Computed values

(001)-(2×1) surface of Si, clean away from the reaction site, reaction AsH* → As* + H* (decomposition of an adsorbed fragment; the group's H moves to a surface Si atom that is two bonds from its site) bridging the two atoms of one dimer (Si and Si), surface supercell of 2.36 nm² | r2SCAN+rVV10 (remark: its electronic state is in doubt; the path was followed in a higher electronic state) | ΔE_ZPE of the reaction: 0.01 eV
Si0.5Ge0.5(100)-(2×1), with one H on each dimer atom, etch step F2(g) → F (on a further Si) + F (on its neighbour Ge and the site's own Ge), with the surface's Ge-Ge (the named bond) parted (the first reaction of F2 near the Ge-Ge back bond of (*Ge)2(*SiH)GeH), 1.22 nm² cell | r2SCAN+rVV10 (remark: one random arrangement of the alloy) | zero-point correction to ΔE_r, infinitely separated reactants to product: 0.05 eV